Simulation summary

## adsorbate-free AlN(10-10), etch step *AlCl + Cl2(g) → *AlCl-Cl + Cl (on 1 Al), where Cl is shared with Al (Cl2 splitting its Cl-Cl bond; once the site has reacted with 1 Cl2), 0.93 nm² slab model
HSE06-D3(BJ)//r2SCAN+rVV10 results
remark: not checked against measurements; its electronic state is in doubt; the product is barely a minimum
energy change on forming the product from the separated reactants: -2.92 eV

## VSi2 in P6222, randomly distributed O interstitials, concentration of 12.2 per 100 lattice sites, magnetic moments initialized parallel
GGA-PBEsol results
remark: the interstitials may not be on their most stable site
closest O···O contact: 2.21 Å
d_min(O–V): 1.89 Å
d_min(O–Si): 1.67 Å
closest V···V contact: 2.65 Å
d_min(V–Si): 2.33 Å
closest Si···Si contact: 2.32 Å

## interstitial O at the Σ3 (112)[1-10] symmetric tilt grain boundary in rock-salt TiN, one solute per 0.88 nm² of boundary area
GGA-PBEsol results
remark: not checked against measurements
Rice-Wang change in cleavage work per impurity atom (negative when embrittling), impurity left in place on cleavage: 1.11 eV

## top-layer ZrSSe (Se-Zr-S from the bottom) over bottom-layer GaSe, AbbA CbA stacking, sites labeled bottom to top, uppercase for anions and lowercase for cations, strained to the same lattice parameter
HSE06-D3(BJ) on r2SCAN+rVV10 geometries results
remark: not checked against measurements; sensitive to the layer spacing, which this method didn't relax
stacking energy relative to AbbA BaC: -25.57 meV per unit cell

## amorphous In-Ga-Zn oxide (In:Ga:Zn = 2:1:1), O atom (neighbours Ga at 1.87 Å (which has 4 O), Ga at 1.92 Å (4 O), In at 2.15 Å (6 O)), defect-free, quenched sample 7, 1 eV broadening, energy scale calibrated to ZnO's measured peak
LAK with a full core hole on r2SCAN geometries results
remark: not checked against measurements; a learned potential made the glass
O K-edge σ_abs at peak 1 of 2: 1.12 Mb
O K-edge XAS intensity at the top of peak 2 of 2 (as a cross section): 0.75 Mb

## Sn3 cluster on Ir(111), no reaction with the surface
RPBE results
remark: the same calculation in r2SCAN+rVV10 missed its lab check
heaped or upright form energy, taken relative to the flat-lying form: 2.17 eV

## (0001) face of beta-Si3N4 carrying 6.0 NH2 and 6.0 NH groups per square nanometer, etch step (*N)GeF3 + HF(g) → *NH + GeF4(g) (HF breaking the last Ge-N back bond; once the site has reacted with 2 HF; Ge in place of the reacting Si atom; the site also has a dative bond to *NH; the site also has a dative bond to *NH2), 1.50 nm² slab model
RPBE//r2SCAN+rVV10 results
remark: not checked against measurements; other bonds change too; the reference surface relaxed to a lower form
E(separated products) − E(separated reactants): -0.29 eV

## Re_2 on hydroxylated monoclinic HfO2(-111) (2.3 terminal, 2.3 bridging OH per nm²), putative ground state, reactive adsorption included
GGA-PBEsol results
remark: the same calculation in r2SCAN+rVV10 missed its lab check; may include a change of the surface itself; it reacts with the surface, and a lower structure may well be missing
energy per atom to break the cluster up completely into isolated adatoms on the surface: 1.79 eV

## W(CH3)6···OH pre-reaction complex for gas-phase abstraction leading to W(CH2)(CH3)5 + H2O, spin multiplicity 2
PBE0-D3(BJ)//ωB97X-D3(BJ) results
remark: not checked against measurements
relative enthalpy ΔH at 298 K (isolated reactants taken as zero): -7.5 kJ/mol

## Sn4AuNi2 in R-3m
r2SCAN + spin-orbit coupling results
remark: not checked against measurements
(ρ₀λ)_a, constant mean free path: 10.7 ×10⁻¹⁶ Ω m²
product of bulk resistivity and electron mean free path for current along c, with constant mean free path: 25.1 ×10⁻¹⁶ Ω m²
directionally averaged resistivity–mean free path product, constant-λ approximation: 13.2 ×10⁻¹⁶ Ω m²

## threefold-coordinated Ge atom bonded to two Ge and one O, close to the GeO2/Ge(001) interface, 0.9 Å into the Ge from interface 1, total charge 0, reaction: Ge-F + H2O → Ge-OH + HF
HSE results
remark: one path at one site in one model; not checked against measurements
energy of the final state relative to the initial state: 0.09 eV

## ZnTe in F-43m, Ni on Zn's site, in its lowest form at each charge
HSE results
remark: not checked against measurements
ΔE^f (q = -1, EF = Ev, hydrostatic, ΔV/V0 = -1.5%): -38 meV
ΔE^f (q = -1, EF = Ev, hydrostatic, ΔV/V0 = +1.5%): 35 meV
change in defect formation energy at -2% biaxial strain in the (001) plane, most favorable orientation, charge state -1, Fermi level at the VBM: -112 meV
change in defect formation energy at +2% biaxial strain in the (001) plane, most favorable orientation, charge state -1, Fermi level at the VBM: -70 meV
change in defect formation energy at -1% strain under uniaxial stress along [110] for charge state -1, most favorable orientation, Fermi level at the VBM: -66 meV
change in defect formation energy at +1% strain under uniaxial stress along [110] for charge state -1, most favorable orientation, Fermi level at the VBM: -20 meV

## a-InGaZnO (In:Ga:Zn = 1:1:2), Zn atom (neighbours O at 1.86, 1.87 and 1.97 Å; nearest metal Ga at 2.89 Å; 2.34 Å from the defect) at an O vacancy (charge +1; the missing O was bonded to 2 Ga and 1 Zn; nearest metals Ga at 1.9 Å, Zn at 2.3 Å, Ga at 2.4 Å, Zn at 3.1 Å and Ga at 3.5 Å)
r²SCAN results
remark: not checked against measurements; a learned potential made the glass; the isotropic part lacks core polarization; this form is never the stable one in HSE06
Fermi contact term a_iso for ⁶⁷Zn: 37.5 MHz
smallest-magnitude principal component of the zinc-67 hyperfine interaction: 27.5 MHz
principal ⁶⁷Zn hyperfine coupling constant of intermediate magnitude: 35.2 MHz
largest-magnitude principal value of the ⁶⁷Zn hyperfine tensor: 49.8 MHz

## cubic Y2O3 in Ia-3, antimony at the yttrium position, charge -3, spin 1/2, on the Y site with 6 O at a mean 2.28 Å, about C2 symmetry, nucleus: O with 3 Y at 2.12 to 2.19 Å, 3.32 Å from the atom with the most spin, mean of 2 alike
r2SCAN on HSE06 geometries results
remark: this charge is never the stable one; the sign means little, as η is near 1
¹⁷O quadrupolar coupling constant CQ: 1.14 MHz

## gaseous SbCl2(OiPr), name: dichloro(isopropoxo)antimony
B2GP-PLYP-D3(BJ)//ωB97X-D3(BJ) results
remark: not checked against measurements; the ion is at best metastable
adiabatic ionization potential: 9.60 eV

## wet-etch reaction in which aqueous HF2⁻ breaks the Ge-Ge bond of germanium modeled as a Ge(GeH3)(OH)2-GeH3 cluster, reactants plus 2 explicit H2O, etchant conc. 1 M, direct non-adduct route
ωB97M-V/C-PCM//B3LYP-D4 results
remark: this method missed its lab check; ωB97M-V's barriers for Ge and SiGe are far above those from measured etch rates
Gibbs energy of activation at 25 °C taken as the largest increase from the reactants or any preceding minimum: 115.3 kJ/mol
log10 k (Eyring, per bond, k in s⁻¹, 25 °C, 1 M etchant): -7.4